Relaxed structures from a DFT study of Ga on Hf's site near the interface of amorphous HfO2 on amorphous InGaZn4O7

They can include metastable forms and reference structures, such as a clean host or a free molecule. Learned potentials proposed many of the starting structures, and made any amorphous part.

A periodic cell (Ga12Hf39In11O157Zn44, net moment 1 μB), relaxed in r2SCAN:
263
Lattice="11 0 0 0 11 0 0 0 26.5684" pbc="T T T"
O 4.435 8.561 0.108
In 1.289 2.705 0.55
O 10.924 7.199 0.633
O 2.936 6.465 0.654
O 9.702 9.56 0.901
O 6.758 8.984 0.963
Zn 0.141 10.855 1
Zn 7.319 7.124 1.145
O 6.148 5.563 1.31
O 1.866 9.995 1.255
Zn 5.893 1.783 1.423
O 1.325 4.557 1.448
Zn 2.867 8.394 1.415
O 5.142 10.975 1.496
In 7.966 10.532 1.626
O 10.783 1.649 1.88
Zn 3.268 0.156 2.007
Zn 4.402 6.027 1.984
O 2.522 1.947 2.238
Zn 10.123 8.002 2.234
O 7.754 1.474 2.305
O 5.371 3.252 2.546
Zn 5.485 9.181 2.534
Ga 9.258 2.407 2.721
O 8.854 4.171 2.661
Zn 6.881 4.388 2.709
O 8.387 7.304 2.808
O 4.187 7.827 2.861
Zn 1.442 5.207 3.2
Zn 0.955 1.879 3.543
In 3.659 3.201 3.621
O 3.429 5.428 3.602
O 6.995 9.999 3.602
O 0.085 6.527 3.673
O 10.239 9.208 3.93
O 3.907 10.661 3.912
In 9.004 5.75 4.12
Zn 5.707 0.277 4.37
O 9.942 1.917 4.444
O 1.677 3.517 4.384
O 2.158 8.396 4.541
Zn 8.164 8.763 4.514
O 7.049 4.921 4.623
Ga 3.564 7.052 4.609
Zn 10.13 10.994 4.702
Ga 0.384 7.977 4.78
O 1.243 0.361 5.014
O 4.958 2.105 4.996
Ga 2.704 10.083 5.112
Zn 6.294 3.404 5.457
O 8.24 7.238 5.683
O 5.007 7.42 5.695
O 10.009 4.988 5.849
Zn 1.015 4.706 5.858
Zn 9.524 3.089 6.054
Zn 6.485 6.188 6.091
O 8.847 10.431 6.062
O 2.345 6.122 6.189
O 5.943 10.877 6.37
Ga 1.166 1.399 6.573
O 0.072 7.976 6.585
Zn 4.638 1.368 6.749
O 7.728 2.45 6.691
Zn 5.274 8.999 6.802
O 3.241 9.55 6.843
Ga 7.63 0.535 6.901
O 0.431 3.034 6.888
O 5.318 4.537 6.877
In 9.438 6.602 7.319
Zn 10.151 9.615 7.333
O 2.819 1.18 7.366
Zn 3.678 5.361 7.435
Zn 1.974 7.718 7.533
O 0.079 0.344 7.648
O 7.599 5.567 7.97
In 6.553 3.702 8.417
O 6.243 8.374 8.39
Ga 2.652 10.514 8.45
O 5.197 2.066 8.497
O 7.661 0.306 8.716
Zn 0.611 3.924 8.679
O 10.675 5.619 8.714
O 3.459 6.926 8.735
O 9.347 8.444 8.716
O 1.447 9.148 8.841
O 2.567 4.199 8.892
Zn 3.288 2.415 9.201
Ga 0.223 0.978 9.386
Zn 5.73 0.567 9.582
In 6.722 6.528 9.601
Zn 4.539 8.348 9.638
O 4.17 10.29 9.603
O 2.025 0.846 9.798
O 10.64 2.642 9.783
In 7.67 9.396 9.804
O 5.331 4.968 10.054
In 10.886 8.988 10.249
O 10.076 10.945 10.336
Zn 8.262 1.401 10.403
O 7.348 3.167 10.405
In 3.266 5.592 10.409
Ga 10.286 5.96 10.453
O 8.44 6.145 10.861
O 6.21 8.091 10.91
O 4.036 2.189 11.047
O 0.521 7.181 11.04
O 6.894 0.063 11.078
Zn 5.549 3.426 11.377
In 3.325 0.07 11.528
O 3.721 7.369 11.549
O 8.971 8.92 11.485
Zn 8.44 4.3 11.615
Zn 10.767 2.653 11.744
O 10.47 4.595 11.703
O 1.56 9.943 11.956
Zn 2.019 8.082 12.101
O 2.429 4.766 12.18
Zn 9.463 10.678 12.226
O 9.082 1.639 12.283
Zn 2.735 2.756 12.417
Zn 8.284 7.428 12.506
Ga 5.164 8.032 12.56
O 4.732 9.836 12.61
Zn 6.406 10.842 12.93
O 1.019 1.919 12.971
Zn 0.616 5.474 13.052
O 5.147 4.032 13.228
O 6.527 7.028 13.378
O 3.719 1.008 13.466
O 8.205 4.135 13.541
O 1.449 7.162 13.703
Zn 1.061 10.921 13.705
O 6.552 1.645 13.82
Ga 8.28 2.307 13.864
Zn 3.49 5.024 13.861
O 9.527 6.69 13.872
O 10.216 10.001 13.868
Zn 6.514 5.112 13.966
Zn 10.749 8.137 14.25
O 7.165 9.595 14.251
O 2.934 3.2 14.439
O 10.947 4.322 14.618
O 4.494 8.129 14.606
Zn 4.08 10.301 14.57
Hf 4.808 2.245 14.72
O 2.221 9.761 14.913
Hf 1.105 2.719 15.032
O 9.326 1.549 15.174
Hf 9.279 5.265 15.331
Hf 8.74 10.36 15.34
Hf 2.564 7.727 15.392
Hf 6.506 7.85 15.472
O 0.963 0.856 15.577
O 3.041 5.769 15.593
O 7.271 5.916 15.607
O 4.765 0.678 16.027
O 5.063 3.76 16.125
O 0.606 7.963 16.078
O 8.449 8.375 16.086
O 8.159 3.759 16.211
O 7.533 0.469 16.534
O 10.218 10.04 16.629
O 1.823 3.319 16.828
O 5.844 9.097 16.928
Hf 1.299 10.273 16.86
O 5.391 6.534 17.023
O 9.822 6.033 17.123
Hf 8.742 2.078 17.23
O 2.89 8.698 17.194
Hf 3.398 4.622 17.291
Hf 6.611 4.704 17.415
Hf 10.044 8.053 17.389
Hf 5.862 0.058 17.659
O 10.243 3.489 17.929
O 1.914 0.697 18.068
Hf 4.496 7.886 18.17
O 10.153 1.03 18.328
O 7.285 2.872 18.375
O 3.045 6.224 18.548
Hf 0.897 2.311 18.551
O 4.953 4.266 18.612
O 0.355 9.27 18.583
O 7.728 5.811 18.8
O 8.752 8.603 18.928
O 4.79 9.821 18.95
O 7.527 0.287 19.016
O 2.457 3.722 19.144
O 5.086 1.431 19.198
Hf 9.673 5.063 19.188
O 0.319 6.706 19.456
Hf 9.367 10.572 19.563
O 5.612 7.383 19.854
Hf 4.201 3.118 20.158
Hf 1.847 5.465 20.256
Hf 7.672 7.548 20.264
Hf 1.056 8.582 20.329
Hf 7.282 1.98 20.374
O 8.766 3.582 20.398
O 0.173 4.263 20.395
O 0.716 1.771 20.525
O 2.458 10.095 20.53
Hf 4.4 10.895 20.545
O 9.062 1.085 20.886
O 9.055 6.33 20.98
O 2.646 7.359 21.029
O 10.911 10.171 20.982
O 5.927 3.387 21.12
O 3.329 1.527 21.2
O 8.371 9.465 21.295
O 6.206 0.463 21.401
Hf 10.178 2.692 21.544
O 3.269 4.521 21.484
Hf 4.713 7.348 21.727
Hf 1.624 0.458 21.822
O 4.769 9.399 21.891
O 0.026 7.93 22.093
O 6.762 7.903 22.175
O 1.167 5.676 22.456
O 5.723 5.811 22.581
O 7.737 2.442 22.685
Hf 6.66 9.97 22.662
Hf 9.988 6.206 22.779
Hf 9.938 9.781 22.811
O 10.802 0.753 22.924
Hf 6.422 3.995 23.038
O 1.676 9.58 23.042
O 0.906 2.989 23.073
O 10.019 4.13 23.08
Hf 2.499 4.196 23.428
Hf 1.706 7.528 23.392
O 8.166 5.408 23.55
O 3.745 7.431 23.487
O 4.514 3.368 23.595
O 8.308 10.731 23.621
O 2.463 0.862 23.694
O 8.982 7.976 23.68
Hf 7.062 7.037 24.143
O 5.76 0.555 24.213
Ga 0.239 1.819 24.42
O 6.181 8.885 24.511
Hf 7.704 1.42 24.606
O 0.016 6.753 24.621
Hf 4.072 1.783 24.848
O 2.425 5.702 24.769
O 10.748 9.686 24.778
O 7.191 3.475 25.029
Zn 9.198 4.005 25.017
Hf 1.89 10.297 24.992
O 9.541 2.024 25.054
O 5.616 6.005 25.24
O 2.473 3.042 25.277
O 2.127 8.296 25.293
Hf 3.939 7.081 25.509
Hf 9.864 8.139 25.714
O 3.693 10.934 25.747
O 10.924 4.178 25.893
O 8.154 7.109 25.936
O 0.892 0.9 25.95
Hf 5.599 10.139 26.07
O 7.293 0.369 26.325
Zn 5.917 4.321 26.319
O 5.07 2.552 26.386
Hf 1.045 5.758 26.393

A periodic cell (Ga12Hf39In11O157Zn44, charge -1), relaxed in r2SCAN:
263
Lattice="11 0 0 0 11 0 0 0 26.5684" pbc="T T T"
O 4.381 8.56 0.14
In 1.434 2.617 0.577
O 2.874 6.44 0.643
O 10.894 7.092 0.611
O 9.702 9.515 0.924
O 6.726 8.96 0.979
Zn 0.126 10.841 0.963
Zn 7.3 7.109 1.164
O 6.134 5.544 1.336
Zn 5.93 1.769 1.425
O 1.198 4.484 1.414
Zn 2.808 8.37 1.414
O 1.814 9.979 1.401
In 7.958 10.497 1.624
O 5.163 10.966 1.558
O 10.827 1.619 1.895
Zn 3.283 0.109 2.028
Zn 4.38 6.033 1.954
Zn 10.142 7.952 2.218
O 7.791 1.438 2.322
O 2.579 1.922 2.279
O 5.415 3.203 2.602
Zn 5.469 9.157 2.556
Ga 9.296 2.379 2.714
O 8.872 4.142 2.664
Zn 6.9 4.369 2.71
O 8.397 7.273 2.816
O 4.164 7.802 2.866
Zn 1.438 5.165 3.151
Zn 0.978 1.841 3.557
O 3.415 5.401 3.574
O 7.003 9.964 3.616
In 3.692 3.187 3.655
O 0.101 6.501 3.667
O 10.236 9.175 3.94
O 3.927 10.627 3.947
In 9.022 5.718 4.122
Zn 5.725 0.254 4.376
O 1.688 3.497 4.377
O 9.961 1.892 4.452
Zn 8.178 8.718 4.493
O 7.071 4.893 4.632
Ga 3.563 7.02 4.606
O 2.161 8.369 4.567
Zn 10.133 10.965 4.699
Ga 0.387 7.952 4.781
O 1.254 0.333 5.032
O 4.971 2.076 5.028
Ga 2.713 10.053 5.131
Zn 6.317 3.373 5.46
O 8.253 7.212 5.689
O 5.014 7.389 5.691
Zn 1.033 4.684 5.847
O 10.028 4.965 5.853
Zn 9.543 3.063 6.055
Zn 6.499 6.165 6.089
O 8.873 10.417 6.084
O 2.366 6.094 6.187
O 5.963 10.847 6.383
Ga 1.177 1.373 6.586
O 0.087 7.95 6.592
O 7.746 2.428 6.703
Zn 4.656 1.326 6.771
Zn 5.288 8.968 6.802
Ga 7.648 0.511 6.915
O 0.454 3.015 6.891
O 5.336 4.519 6.88
O 3.254 9.52 6.864
In 9.453 6.583 7.324
Zn 10.173 9.595 7.349
O 2.833 1.153 7.379
Zn 3.696 5.344 7.441
Zn 1.992 7.707 7.533
O 0.092 0.33 7.669
O 7.618 5.546 7.979
In 6.571 3.684 8.42
O 6.257 8.354 8.395
O 5.214 2.047 8.51
Ga 2.665 10.495 8.466
O 7.672 0.289 8.732
Zn 0.63 3.911 8.679
O 10.691 5.602 8.717
O 3.471 6.916 8.739
O 9.365 8.428 8.734
O 1.451 9.136 8.847
O 2.586 4.185 8.892
Zn 3.305 2.401 9.209
Ga 0.238 0.968 9.405
Zn 5.746 0.555 9.607
In 6.741 6.514 9.605
O 4.185 10.276 9.616
Zn 4.559 8.335 9.652
O 2.041 0.835 9.812
O 10.659 2.635 9.789
In 7.688 9.382 9.819
O 5.346 4.957 10.05
In 10.906 8.986 10.277
Zn 8.28 1.389 10.422
O 7.366 3.156 10.408
In 3.281 5.584 10.412
O 10.086 10.944 10.358
Ga 10.302 5.951 10.455
O 8.457 6.139 10.867
O 6.229 8.079 10.916
O 0.542 7.167 11.041
O 6.915 0.052 11.098
O 4.056 2.179 11.053
Zn 5.569 3.419 11.382
In 3.339 0.059 11.544
O 8.989 8.912 11.5
Zn 8.45 4.294 11.624
O 3.747 7.358 11.562
O 10.48 4.589 11.706
Zn 10.773 2.65 11.754
O 1.568 9.926 11.947
Zn 2.04 8.07 12.111
O 2.432 4.759 12.168
O 9.093 1.635 12.304
Zn 9.464 10.672 12.254
Zn 2.745 2.749 12.411
Zn 8.308 7.421 12.524
Ga 5.188 8.032 12.58
O 4.761 9.835 12.605
O 1.035 1.903 12.961
Zn 6.429 10.841 12.959
Zn 0.611 5.488 13.063
O 5.164 4.04 13.217
O 6.553 7.036 13.396
O 3.735 0.993 13.475
O 8.21 4.133 13.542
O 1.467 7.164 13.71
Zn 1.068 10.912 13.709
O 6.564 1.65 13.831
Zn 3.502 5.021 13.838
Ga 8.296 2.308 13.892
O 9.561 6.686 13.874
O 10.23 9.993 13.887
Zn 6.523 5.115 13.982
Zn 10.77 8.135 14.301
O 7.202 9.604 14.279
O 2.945 3.196 14.418
O 10.951 4.313 14.61
O 4.529 8.159 14.618
Zn 4.1 10.297 14.586
Hf 4.819 2.247 14.727
O 2.23 9.754 14.894
Hf 1.117 2.717 15.026
O 9.343 1.543 15.195
Hf 9.295 5.268 15.345
Hf 2.592 7.733 15.4
Hf 8.777 10.346 15.393
Hf 6.543 7.866 15.512
O 0.989 0.856 15.573
O 3.07 5.774 15.559
O 7.293 5.924 15.611
O 4.784 0.688 16.039
O 5.071 3.775 16.101
O 0.649 7.921 16.106
O 8.488 8.369 16.131
O 8.168 3.759 16.198
O 7.561 0.459 16.574
O 10.287 10.008 16.64
O 1.835 3.337 16.804
Hf 1.35 10.286 16.876
O 5.408 6.576 17.011
O 5.88 9.119 16.971
O 9.841 6.033 17.121
O 2.939 8.745 17.171
Hf 8.744 2.094 17.254
Hf 3.403 4.645 17.27
Hf 6.628 4.726 17.417
Hf 10.127 8.042 17.468
Hf 5.869 0.089 17.698
O 10.248 3.497 17.924
O 1.945 0.733 18.058
Hf 4.518 7.92 18.183
O 10.153 1.029 18.331
O 7.281 2.899 18.375
Hf 0.904 2.332 18.546
O 3.044 6.264 18.498
O 4.956 4.307 18.578
O 0.457 9.292 18.601
O 7.732 5.836 18.764
O 8.802 8.652 18.959
O 4.766 9.865 18.971
O 7.514 0.334 19.062
O 2.454 3.771 19.12
O 5.079 1.468 19.199
Hf 9.662 5.094 19.177
O 0.272 6.755 19.387
Hf 9.349 10.633 19.626
O 5.629 7.419 19.865
Hf 4.209 3.174 20.14
Hf 1.84 5.537 20.214
Hf 7.682 7.624 20.3
Hf 7.282 2.025 20.423
O 8.777 3.607 20.384
O 0.183 4.329 20.378
Hf 1.063 8.685 20.394
O 0.712 1.811 20.491
O 2.431 10.206 20.604
Hf 4.37 10.954 20.572
O 9.061 1.144 20.94
O 9.009 6.336 20.975
O 2.648 7.43 20.961
O 10.879 10.239 21.025
O 5.934 3.469 21.098
O 3.338 1.626 21.193
O 8.345 9.498 21.311
O 6.182 0.501 21.427
O 3.317 4.623 21.422
Hf 10.22 2.785 21.55
Hf 4.692 7.385 21.732
Hf 1.606 0.608 21.904
O 4.758 9.431 21.889
O 10.978 7.906 22.079
O 6.746 7.932 22.197
O 1.225 5.7 22.422
O 5.657 5.864 22.634
O 7.643 2.444 22.702
Hf 6.639 10 22.684
Hf 9.938 6.135 22.771
O 1.215 2.814 22.949
Hf 9.971 9.821 22.88
O 10.827 0.826 23.035
Hf 6.407 4.043 23.043
O 10.046 4.144 23.01
O 1.502 9.601 23.031
Hf 2.55 4.221 23.34
Hf 1.634 7.54 23.401
O 3.674 7.48 23.471
O 4.514 3.381 23.582
O 8.085 5.46 23.584
O 8.298 10.754 23.635
O 2.688 0.705 23.669
O 8.962 8.005 23.723
O 5.739 0.531 24.244
Hf 7.026 7.077 24.175
Ga 0.234 2.124 24.486
O 6.11 8.909 24.531
Hf 7.673 1.435 24.618
O 10.989 6.71 24.609
Zn 9.157 4.02 24.834
O 2.418 5.697 24.765
O 10.721 9.692 24.849
Hf 4.094 1.781 24.854
O 7.144 3.497 25.016
Hf 1.861 10.348 24.961
O 9.482 2.048 25.064
O 2.517 3.014 25.299
O 5.571 6.046 25.283
O 2.091 8.344 25.288
Hf 3.884 7.107 25.493
O 0.057 4.002 25.628
Hf 9.85 8.104 25.717
O 0.875 0.935 25.92
O 3.649 10.984 25.873
O 8.125 7.109 25.966
Hf 5.552 10.146 26.104
O 7.262 0.363 26.348
Zn 5.899 4.337 26.314
Hf 1.023 5.657 26.333
O 5.092 2.552 26.417

A periodic cell (Ga12Hf39In11O157Zn44, charge -1), relaxed in r2SCAN:
263
Lattice="11 0 0 0 11 0 0 0 26.5684" pbc="T T T"
O 4.382 8.597 0.145
O 2.933 6.475 0.609
O 10.959 7.091 0.576
In 1.485 2.61 0.69
O 9.749 9.484 0.93
Zn 0.123 10.871 0.899
O 6.758 8.894 0.957
Zn 7.356 7.055 1.116
O 6.154 5.527 1.312
O 1.836 10.021 1.316
Zn 6.003 1.741 1.408
Zn 2.798 8.387 1.359
O 1.231 4.522 1.476
In 7.992 10.43 1.621
O 5.218 10.957 1.567
O 10.852 1.607 1.915
Zn 4.388 6.021 1.915
Zn 3.322 0.093 2.021
Zn 10.188 7.905 2.195
O 7.817 1.382 2.324
O 2.587 1.868 2.395
O 5.342 3.211 2.437
Zn 5.501 9.104 2.506
Ga 9.309 2.346 2.711
O 8.85 4.099 2.655
Zn 6.87 4.323 2.688
O 8.434 7.232 2.789
O 4.164 7.797 2.839
Zn 1.465 5.163 3.22
Zn 0.984 1.825 3.617
O 3.455 5.398 3.589
O 7.023 9.908 3.599
In 3.716 3.18 3.66
O 0.103 6.487 3.676
O 10.241 9.153 3.937
O 3.942 10.595 3.949
In 9.025 5.676 4.106
Zn 5.751 0.218 4.33
O 1.713 3.497 4.424
O 9.973 1.869 4.459
Zn 8.202 8.655 4.451
O 7.051 4.867 4.597
Ga 3.607 7.043 4.56
O 2.169 8.342 4.579
Zn 10.135 10.936 4.703
Ga 0.387 7.935 4.786
O 5.023 2.066 4.981
O 1.255 0.297 5.059
Ga 2.723 10.033 5.133
Zn 6.354 3.354 5.482
O 8.251 7.169 5.675
O 5.031 7.383 5.678
O 10.026 4.937 5.85
Zn 1.035 4.665 5.893
Zn 9.558 3.037 6.064
Zn 6.501 6.138 6.075
O 8.895 10.404 6.105
O 2.352 6.074 6.266
O 5.989 10.848 6.35
Ga 1.178 1.349 6.606
O 0.071 7.923 6.59
Zn 4.661 1.308 6.728
O 7.761 2.412 6.71
Zn 5.344 8.983 6.728
Ga 7.666 0.495 6.922
O 0.445 2.985 6.915
O 5.346 4.509 6.875
O 3.289 9.508 6.857
In 9.453 6.557 7.322
O 2.846 1.143 7.376
Zn 10.183 9.566 7.368
Zn 3.693 5.292 7.467
Zn 1.976 7.647 7.549
O 0.115 0.292 7.696
O 7.626 5.513 7.978
O 6.334 8.342 8.328
In 6.576 3.651 8.418
Ga 2.661 10.464 8.445
O 5.226 2.015 8.474
O 7.683 0.267 8.739
Zn 0.643 3.884 8.705
O 10.687 5.569 8.723
O 3.494 6.895 8.83
O 9.39 8.394 8.755
O 1.465 9.086 8.829
O 2.605 4.149 8.882
Zn 3.316 2.357 9.195
Ga 0.239 0.932 9.43
Zn 4.629 8.358 9.447
Zn 5.742 0.549 9.612
In 6.734 6.466 9.6
O 4.194 10.255 9.577
O 2.045 0.778 9.814
O 10.68 2.603 9.81
In 7.698 9.348 9.805
O 5.352 4.893 10.028
In 10.949 8.955 10.309
Zn 8.272 1.341 10.442
O 7.365 3.107 10.399
In 3.296 5.516 10.449
O 10.101 10.897 10.387
Ga 10.285 5.918 10.46
O 6.064 8.012 10.846
O 8.433 6.124 10.869
O 4.072 2.102 11.028
O 0.54 7.116 11.061
O 6.895 10.994 11.096
Zn 5.571 3.354 11.37
O 8.948 8.883 11.502
In 3.331 10.986 11.524
Zn 8.416 4.264 11.619
O 10.419 4.55 11.711
Zn 10.76 2.622 11.776
O 1.579 9.8 11.908
O 3.716 6.931 12.049
O 2.294 4.602 12.076
Zn 2.06 7.961 12.173
O 9.076 1.592 12.312
Zn 9.435 10.627 12.279
Zn 2.73 2.661 12.393
Zn 8.315 7.396 12.541
Ga 5.171 7.962 12.58
O 4.728 9.756 12.577
O 1.01 1.806 12.962
Zn 6.396 10.793 12.963
Zn 0.555 5.45 13.071
O 5.125 4.021 13.163
O 6.566 7.045 13.403
O 3.711 0.942 13.451
O 8.161 4.098 13.532
Zn 3.45 5.088 13.652
Zn 1.055 10.857 13.7
O 6.535 1.629 13.801
O 9.569 6.655 13.85
O 1.405 7.111 13.775
Ga 8.271 2.272 13.896
Zn 6.468 5.105 13.945
O 10.221 9.956 13.911
O 7.191 9.611 14.306
O 2.92 3.193 14.381
Zn 10.755 8.102 14.365
O 10.917 4.247 14.606
Zn 4.088 10.271 14.602
Hf 4.788 2.242 14.692
O 4.544 8.208 14.7
O 2.201 9.713 14.862
Hf 1.112 2.67 15.003
O 9.344 1.525 15.197
Hf 9.257 5.24 15.301
Hf 2.607 7.72 15.418
Hf 8.778 10.298 15.434
O 3.084 5.751 15.46
Hf 6.53 7.857 15.547
O 0.999 0.823 15.603
O 7.245 5.888 15.581
O 4.768 0.689 16.024
O 5.044 3.765 16.041
O 8.492 8.332 16.129
O 8.171 3.73 16.185
O 0.674 7.939 16.166
O 7.561 0.452 16.58
O 10.283 9.977 16.712
O 1.816 3.287 16.807
Hf 1.338 10.256 16.894
O 9.796 6.009 17.046
O 5.386 6.604 17.005
O 5.895 9.123 17.038
Hf 8.741 2.078 17.239
Hf 3.341 4.649 17.171
O 2.951 8.792 17.16
Hf 6.589 4.709 17.351
Hf 10.171 7.973 17.536
Hf 5.846 0.09 17.697
O 10.245 3.502 18.04
O 1.921 0.695 18.119
Hf 4.495 7.944 18.205
O 7.24 2.862 18.32
O 10.146 1.032 18.35
O 2.987 6.277 18.37
O 4.877 4.308 18.489
Hf 0.889 2.304 18.565
O 7.684 5.777 18.66
O 0.486 9.273 18.697
O 8.791 8.691 18.937
O 4.697 9.921 19
O 7.463 0.295 19.058
Hf 9.562 5.126 19.14
O 5.088 1.523 19.221
O 2.296 3.858 19.163
O 0.172 6.66 19.155
Hf 9.322 10.627 19.629
O 5.637 7.46 19.862
Hf 4.176 3.286 20.095
Hf 1.783 5.682 20.12
Hf 7.187 2.029 20.346
Hf 7.663 7.776 20.346
O 8.645 3.653 20.387
Hf 1.122 8.926 20.523
Hf 4.363 0.051 20.597
O 0.623 2.067 20.587
O 2.686 7.561 20.723
O 2.404 10.433 20.697
O 10.919 4.686 20.759
O 8.953 1.157 20.891
O 8.963 6.435 20.852
O 5.903 3.512 21.061
O 10.835 10.41 21.095
O 3.322 1.78 21.184
O 3.414 4.835 21.287
O 8.344 9.566 21.318
O 6.15 0.585 21.477
Hf 9.961 2.776 21.611
Hf 4.689 7.465 21.721
O 4.742 9.503 21.891
Hf 1.608 0.851 21.99
O 10.964 7.924 22.037
O 6.725 8.026 22.203
O 1.381 5.838 22.387
Hf 10.157 5.921 22.43
O 5.657 5.947 22.648
O 7.775 2.57 22.681
Hf 6.616 10.097 22.77
Hf 6.527 4.157 22.939
O 1.441 9.705 23.028
Hf 9.911 9.993 22.968
O 10.808 1.094 23.064
O 10.192 4.001 23.207
Hf 2.783 4.439 23.221
O 1.607 2.916 23.264
O 8.235 5.635 23.279
O 3.566 7.48 23.395
Hf 1.526 7.653 23.471
O 8.279 0.001 23.597
O 4.636 3.465 23.609
O 2.799 0.715 23.676
O 8.835 8.374 23.867
Hf 7.129 7.112 24.137
O 5.766 0.468 24.241
Ga 0.155 2.328 24.541
O 10.945 6.721 24.521
O 6.007 8.851 24.528
Hf 7.577 1.592 24.782
O 2.481 5.693 24.794
Hf 4.142 1.85 24.873
O 7.304 3.808 24.9
Zn 9.225 4.158 24.94
O 10.766 9.775 24.885
Hf 1.91 10.443 25
O 9.407 2.13 25.236
O 5.614 6.12 25.274
O 2.108 8.417 25.299
Hf 3.94 7.176 25.425
O 0.187 3.962 25.695
Hf 9.87 8.13 25.685
O 3.699 0.053 25.907
O 0.906 1.038 25.885
O 2.977 3.029 25.89
O 8.226 6.972 25.931
O 5.745 2.357 26.13
Hf 5.584 10.146 26.091
Zn 6 4.388 26.25
O 7.382 0.201 26.305
Hf 1.116 5.65 26.377
